With r2SCAN+rVV10, we obtain for the band of the bend of CH bonded to two C and Ru (mixed with the C-C stretch of CH bonded to two C and Ru; the 3rd highest in wavenumber of 5 such; 2 modes per cell) at the reacting site before the step O-Ru(C5H5)* + H2O + H2O → O-Ru(OH)* + CpH + H2O (earlier: RuCp2 binds at O-H and loses Cp as CpH) on (101)-oriented alpha-cristobalite SiO2 with 4.9 Q3 Si-OH surface sites per nm² (1.6 nm² cell) (remark: such values missed their lab check in r2SCAN+rVV10) a harmonic wavenumber (intensity-weighted mean) of 1055 cm-1.